Interstitial N (N_i) in tetragonal barium titanate was studied in r²SCAN (remark: the perfect host is probably unstable at 0 K), where its QTAIM charge of the N atom with the defect in the +3 charge state equals 0.44 e, its QTAIM charge of the N atom with the defect in the +2 charge state equals 0.14 e, its QTAIM charge of the N atom with the defect in the 0 charge state equals -0.49 e and its QTAIM charge of the N atom with the defect in the -1 charge state equals -0.77 e. Within r²SCAN, a N dopant on an O site (N_O) in HZO [Cmmm] (on the 4g site with 1 Hf + 2 Zr neighbours at a mean 2.10 Å) is found to have a QTAIM charge of the N atom with the defect in the +5 charge state of 0.54 e, a QTAIM charge of the N atom with the defect in the 0 charge state of -1.29 e and a QTAIM charge of the N atom with the defect in the -1 charge state of -1.68 e. Within r²SCAN, N on O's site in rutile TiO2 [P42/mnm] (remark: this charge state isn't settled) is found to have a QTAIM charge of the N atom with the defect in the +5 charge state of 0.36 e, a QTAIM charge of the N atom with the defect in the +4 charge state of 0.17 e and a QTAIM charge of the N atom with the defect in the -1 charge state of -1.36 e. Within r²SCAN, interstitial N (N_i) in zincblende aluminum phosphide is found to have a QTAIM charge of the N atom with the defect in the +2 charge state of -2.10 e, a QTAIM charge of the N atom with the defect in the 0 charge state of -2.27 e and a QTAIM charge of the N atom with the defect in the -1 charge state of -2.22 e. Within r²SCAN, interstitial N (N_i) in tungsten trioxide [P2_1/c] is found to have a QTAIM charge of the N atom with the defect in the +3 charge state of 0.63 e, a QTAIM charge of the N atom with the defect in the +1 charge state of -0.09 e and a QTAIM charge of the N atom with the defect in the 0 charge state of -0.41 e. Interstitial N (N_i) in α-alumina [R-3c] was studied in r²SCAN (remark: the guest may have taken a host atom's site), where its QTAIM charge of the N atom with the defect in the -3 charge state equals -2.45 e. Within r²SCAN, interstitial N in ceria (CeO2) [Fm-3m] is found to have a QTAIM charge of the N atom with the defect in the +3 charge state of 0.40 e, a QTAIM charge of the N atom with the defect in the +2 charge state of 0.16 e, a QTAIM charge of the N atom with the defect in the +1 charge state of -0.08 e, a QTAIM charge of the N atom with the defect in the -1 charge state of -0.75 e and a QTAIM charge of the N atom with the defect in the -3 charge state of -1.07 e. Within r²SCAN, interstitial N (N_i) in zincblende gallium phosphide is found to have a QTAIM charge of the N atom with the defect in the +1 charge state of -2.03 e, a QTAIM charge of the N atom with the defect in the 0 charge state of -1.87 e and a QTAIM charge of the N atom with the defect in the -1 charge state of -1.80 e. Within r²SCAN, N on O's site in cubic Y2O3 [Ia-3] is found to have a QTAIM charge of the N atom with the defect in the +3 charge state of -0.20 e, a QTAIM charge of the N atom with the defect in the +2 charge state of -0.65 e, a QTAIM charge of the N atom with the defect in the 0 charge state of -1.43 e and a QTAIM charge of the N atom with the defect in the -1 charge state of -1.90 e. Within r²SCAN, a N dopant on a Ge site (N_Ge) in GeSi3 [P-4m2] (an ordered alloy) (remark: may be far off, from a poor partition) is found to have a QTAIM charge of the N atom with the defect in the +1 charge state of -2.16 e, a QTAIM charge of the N atom with the defect in the 0 charge state of -2.27 e and a QTAIM charge of the N atom with the defect in the -1 charge state of -2.29 e. Within r²SCAN+rVV10, interstitial N (N_i) in alpha-arsenic triselenide is found to have a QTAIM charge of the N atom with the defect in the -1 charge state of -1.28 e. Within r²SCAN, interstitial N (N_i) in alpha-aluminum fluoride [R-3c] is found to have a QTAIM charge of the N atom with the defect in the +1 charge state of 0.40 e, a QTAIM charge of the N atom with the defect in the 0 charge state of -0.51 e and a QTAIM charge of the N atom with the defect in the -1 charge state of -1.19 e. Interstitial N (N_i) in zincblende aluminum antimonide was studied in r²SCAN+rVV10, where its QTAIM charge of the N atom with the defect in the +1 charge state equals -2.08 e, its QTAIM charge of the N atom with the defect in the 0 charge state equals -2.09 e, its QTAIM charge of the N atom with the defect in the -1 charge state equals -2.07 e and its QTAIM charge of the N atom with the defect in the -3 charge state equals -2.50 e. Within r²SCAN, a N dopant on a Si site (N_Si) in β-molybdenum disilicide [P6_222] (remark: may be far off, from a poor partition) is found to have a QTAIM charge of the N atom with the defect in the -1 charge state of -1.72 e and a QTAIM charge of the N atom with the defect in the -5 charge state of -2.28 e. Within r²SCAN, interstitial N (N_i) in paratellurite (tellurium dioxide) (remark: this charge state isn't settled) is found to have a QTAIM charge of the N atom with the defect in the +3 charge state of 0.53 e, a QTAIM charge of the N atom with the defect in the 0 charge state of -0.43 e and a QTAIM charge of the N atom with the defect in the -3 charge state of -1.48 e. Within r²SCAN+rVV10, N on Te's site in ZnTe [F-43m] is found to have a QTAIM charge of the N atom with the defect in the -1 charge state of -1.45 e.